Calculated properties

Within HSE06-D3//r²SCAN+rVV10, HNMe2 adsorbed on bare α-quartz SiO2(0001), closed by siloxane bridges (0.70 intact molecules per nm²) (remark: not checked against measurements) is found to have an adsorption energy (negative if bound) of -0.33 eV.